With r2SCAN, we obtain for monoclinic La2BC2 (space group C2/m) a plasma frequency of 4.03 eV, a rms Fermi velocity of 6.14 ×10⁵ m/s, a resistivity times mean free path of 19.2 ×10⁻¹⁶ Ω m², a lowest plasma frequency of 3.59 eV, a highest plasma frequency of 4.73 eV and a resistivity times mean free path along best axis of 13.9 ×10⁻¹⁶ Ω m². Calculations on hexagonal PtZnIn (space group P-62m) with r2SCAN yield an interband ε2 (3 eV) of 7.1 and an interband ε2 (5 eV) of 6.9. Calculations on monoclinic NaBaTaS4 (space group P21/c) with r²SCAN+rVV10 yield an energy above hull of 0.0 meV/atom, a cohesive energy of 5.08 eV/atom, a density of 4.23 g/cm³ and a formation energy with spin-orbit coupling of -1.649 eV/atom. Calculations on orthorhombic FeTaTe5 (space group Cmcm) with HSE06 yield a calculated band gap of 0.00 eV. With r²SCAN+rVV10, we obtain for tetragonal Ba2SrBi2 (space group P4/mbm) a states at Fermi level with spin-orbit coupling of 0.17 per eV per atom. With r2SCAN, we obtain for tetragonal Gd2MgO2Se2 (space group P42/nmc) a hole mass (in the ab plane) of 0.63 m_e. Calculations on Sn2GeAsP2 (space group Fmm2) with r2SCAN yield a formation energy of 0.03 eV per atom. With r2SCAN, we obtain for monoclinic Y4Ni2AlGe4 (space group C2/m) an electrons per atom (filled shells, Ge 4s) of 1.3, a band centre from the Fermi level (filled shells, Ge 4s) of -8.95 eV, an electrons per atom (filled shells, Ge 4p) of 3.1 and a band centre from the Fermi level (filled shells, Ge 4p) of -2.91 eV. Calculations on hexagonal Mg14ZnGa (space group P-6m2) with r2SCAN yield a resistivity times mean free path along worst axis of 14.7 ×10⁻¹⁶ Ω m². With GW (G0W0@r²SCAN), we obtain for rhombohedral CdGaSbS (space group R3m) a calculated least direct gap of 1.03 eV, a quasiparticle weight at valence top of 0.77, a quasiparticle weight at conduction bottom of 0.79, a calculated band gap with spin-orbit coupling of 0.82 eV and a calculated least direct gap with spin-orbit coupling of 0.82 eV. Calculations on mu-Mo6Fe7 with r2SCAN yield a resistivity times mean free path along worst axis of 25.0 ×10⁻¹⁶ Ω m². Calculations on monoclinic SrAuSbTe3 (space group P21/m) with r²SCAN+rVV10 shifted to the HSE06 gap yield a calculated onset above band gap of 0.53 eV, an onset of direct absorption at 10 per μm of 1.74 eV, a direct absorption at 589 nm of 27 per μm and an efficiency of an ideal solar cell 0.5 μm thick by direct absorption of 19.6 %. With r²SCAN+rVV10, we obtain for CuTaNbS4 (space group P3m1) a mean Bader charge (Cu) of 0.54 e, a mean Bader charge (Ta) of 1.78 e, a mean Bader charge (Nb) of 1.56 e and a mean Bader charge (S) of -0.97 e. With r2SCAN, we obtain for orthorhombic CuInSb2S5 (space group Cmc21) an electron mass (along a) of 0.16 m_e, an electron mass (along b) of 0.48 m_e and an electron mass (along c) of 0.63 m_e. Calculations on Fe4Al3Si (space group P4/mmm) with r2SCAN yield a bulk modulus of 166 GPa. With r2SCAN, we obtain for orthorhombic Sr3RhGe3 (space group Cmcm) an electrons per atom (filled shells, Rh 4d) of 8.5, a band centre from the Fermi level (filled shells, Rh 4d) of -2.03 eV, an electrons per atom (filled shells, Ge 4s) of 1.6, a band centre from the Fermi level (filled shells, Ge 4s) of -8.17 eV, an electrons per atom (filled shells, Ge 4p) of 3.4 and a band centre from the Fermi level (filled shells, Ge 4p) of -2.04 eV. Calculations on Fe3Co4Ga (space group P4/mmm) with r²SCAN with spin–orbit coupling yield a spin magnetisation of 1.90 T. Calculations on monoclinic C16H16N2 (space group Cc) with r²SCAN+rVV10 shifted to the HSE06 gap yield a refractive index at long wavelengths of 1.81, an electronic permittivity of 3.27, a refractive index at 589 nm of 1.87, a birefringence at long wavelengths of 0.195, a birefringence at 589 nm of 0.245 and a Abbe number of 17. Calculations on Hf2InN (space group R-3m) with r2SCAN yield a volume of 16.8 Å³ per atom. With r²SCAN shifted to the HSE06 gap, we obtain for Cs2Cd2O3 (space group P21/c) a refractive index at 589 nm (at 22° from c) of 2.18, a refractive index at 589 nm (along b) of 2.22 and a refractive index at 589 nm (at 47° from a) of 2.26. Calculations on monoclinic Sc2Rh3Ga2 (space group C2/m) with r2SCAN yield an electrons per atom (filled shells, Ga 4p) of 2.2 and a band centre from the Fermi level (filled shells, Ga 4p) of -3.39 eV. Calculations on Sc3Zr2Al (space group Cmmm) with r2SCAN yield a quadrupole coupling size (Al) of 2.25 MHz and a highest NQR line (Al) of 0.605 MHz. Calculations on orthorhombic SrIn4Se7 (space group Pmn21) with r²SCAN+rVV10 yield a volume of 30.4 Å³ per atom. With r2SCAN, we obtain for hexagonal Y3ZnIn3Ge2 (space group P-62m) a volume of 22.4 Å³ per atom.